DFT results

r²SCAN+rVV10 with HSE06 band edges gives Pt(111) [Fm-3m] on top of LaOF(101) [P4/nmm] (remark: this method failed a lab check: a barrier's change between two metals on one substrate) an n-type barrier height of 4.10 eV and a p-type barrier height of 2.29 eV.
r²SCAN+rVV10 with HSE06 band edges predicts that HfTe3(001) [P21/m] on top of CdTe(110) [F-43m] (remark: this method failed a lab check: a barrier's change between two metals on one substrate) has an n-type barrier height of 0.806 eV and a p-type barrier height of 0.485 eV.
r²SCAN+rVV10 with HSE06 band edges gives Mo(110) [Im-3m] on top of GaSb(110) [F-43m] (remark: this method failed a lab check: a barrier's change between two metals on one substrate) an n-type barrier height of 0.217 eV and a p-type barrier height of 0.397 eV.
r²SCAN+rVV10 with HSE06 band edges gives Au(111) [Fm-3m] on top of MgB4(100) [Pnma] (remark: this method failed a lab check: a barrier's change between two metals on one substrate) an n-type barrier height of 1.28 eV and a p-type barrier height of -0.605 eV.
r²SCAN+rVV10 with HSE06 band edges gives LaRu2(100) [Fd-3m] on top of Cu2ZnSnS4(100) [I-4] (remark: this method failed a lab check: a barrier's change between two metals on one substrate) an n-type barrier height of 0.331 eV and a p-type barrier height of 0.998 eV.
r²SCAN+rVV10 with HSE06 band edges predicts that Ti2AlC(0001) [P63/mmc] on top of NaI(100) [Fm-3m], lattice match 2 (remark: this method failed a lab check: a barrier's change between two metals on one substrate) has an n-type barrier height of 0.0762 eV and a p-type barrier height of 4.39 eV.
r²SCAN+rVV10 with HSE06 band edges predicts that Sb(0001) [R-3m] on top of PdP2O6(210) [Pmna] (remark: this method failed a lab check: a barrier's change between two metals on one substrate) has an n-type barrier height of 2.27 eV and a p-type barrier height of 1.68 eV.
r²SCAN with HSE06 band edges gives a GdSi contact on InP(110) (remark: this method failed a lab check: a barrier's change between two contacts on one III–V crystal; this method failed a lab check: a barrier's change between two nitrides or other such compounds on Si or Ge; 4f levels left out) an n-type barrier height of 0.131 eV and a p-type barrier height of 1.21 eV.
r²SCAN+rVV10 with HSE06 band edges gives lithium niobate-structured LiNbO3(11−20) with a Pb(001) overlayer an n-type barrier height of 0.677 eV.
r²SCAN with HSE06 band edges gives a WSi2 contact on GaSb(001) (remark: this method failed a lab check: a barrier's change between two contacts on one III–V crystal; this method failed a lab check: a barrier's change between two nitrides or other such compounds on Si or Ge) an n-type barrier height of 0.402 eV and a p-type barrier height of 0.135 eV.
r²SCAN+rVV10 with HSE06 band edges predicts that ZrSi2(010) [Cmcm] on top of IrAs3(100) [Im-3] (remark: this method failed a lab check: a barrier's change between two metals on one substrate) has an n-type barrier height of 1.04 eV and a p-type barrier height of -0.308 eV.
r²SCAN+rVV10 with HSE06 band edges gives Ta4AlC3(0001) [P63/mmc] on top of BaSe(100) [Fm-3m] (remark: this method failed a lab check: a barrier's change between two metals on one substrate) an n-type barrier height of 0.0104 eV and a p-type barrier height of 2.66 eV.